DFT results

Calculations on LiPdF4 [P21/c] with r²SCAN yield an electron band mass of 3.20 m_e.